crystal  symmetry  theory  remark  result
In0.5Al0.3125Ga0.1875As/In0.9375Al0.0625As0.9375Sb0.0625 on InP(001)  -  HSE06+SOC  -  electron barrier from the first layer into the second -0.395 eV; hole barrier from the first layer into the second -0.372 eV; calculated first layer's gap 1.11 eV; calculated second layer's gap 0.348 eV
tetragonal CdZnTe2(001) [zincblende (100)]/orthorhombic BaCeO3(010)  -  r2SCAN+rVV10  -  work of separation 0.949 J/m²; shortest distance across 1.89 Å; interface dipole 2.37 eV
hexagonal BN(0001)/rhombohedral MgAl2Se4(0001) stack  -  r2SCAN+rVV10 with HSE06 band edges  -  valence offset (film less substrate) -1.55 eV; conduction offset (film less substrate) 2.01 eV
Ru2Si/Ga2AsSb(110) Schottky junction  -  r2SCAN with HSE06 band edges  this method failed a lab check: a barrier's change between two contacts on one III–V crystal; this method failed a lab check: a barrier's change between two nitrides or other such compounds on Si or Ge  electron barrier -0.00934 eV; hole barrier 0.421 eV
Fd-3m La2Zr2O7(110) on Pnma MoO3(100)  -  r2SCAN+rVV10  -  work of separation 0.291 J/m²; shortest distance across 2.37 Å; interface dipole -0.989 eV
tetragonal ZnBe3O4  I-42m, No. 121  r2SCAN  -  energy of formation -2.6 eV/atom
film of cubic Yb(110) on cubic ZnS(110)  -  r2SCAN+rVV10 with HSE06 band edges  this method failed a lab check: a barrier's change between two metals on one substrate  electron barrier 0.956 eV; hole barrier 2.45 eV
orthorhombic NiSi(011)/monoclinic NbSb2(001), lattice match 3  -  r2SCAN+rVV10  -  work of separation 2.81 J/m²; shortest distance across 2.48 Å; contact potential 1.05 eV
cubic CaS(100)/hexagonal CuAlO2(10-10)  -  r2SCAN+rVV10  -  work of separation 0.479 J/m²; shortest distance across 2.35 Å; interface dipole 0.0633 eV
Y3Pt gate electrode on a-ZrO2  -  r2SCAN with HSE06 band edges  a learned potential made the glass; doubtful  hole barrier 4.38 eV
SiH/ZrSeS van der Waals heterostructure  -  HSE06 with r2SCAN's spin-orbit shift  -  calculated lower sheet's gap 1.38 eV; calculated upper sheet's gap 2.91 eV
cubic TiN(100)/monoclinic Ni3Sn4(001)  -  r2SCAN+rVV10  -  work of separation 1.47 J/m²; shortest distance across 1.96 Å; contact potential -1.60 eV
Fm-3m Ir(110) on Pmc21 AlInN2(100) [wurtzite (11-20)]  -  r2SCAN+rVV10  -  shortest distance across 2.08 Å; interface dipole 0.258 eV
GaAs0.5Sb0.5/Al0.9375Ga0.0625As0.25Sb0.75 on InP(001)  -  HSE06+SOC  -  electron barrier from the first layer into the second 0.363 eV; hole barrier from the first layer into the second 0.157 eV; calculated first layer's gap 0.741 eV; calculated second layer's gap 1.26 eV
cubic LiCl(100)/hexagonal LaBr3(10-11)  -  r2SCAN+rVV10  -  work of separation 0.183 J/m²; shortest distance across 2.77 Å; interface dipole -0.532 eV
PbTiO3/CaSnO3 heterojunction on a (001) LSAT substrate  -  a dielectric-dependent hybrid+SOC  this method failed a lab check: barrier for electrons  electron barrier from the first layer into the second 1.01 eV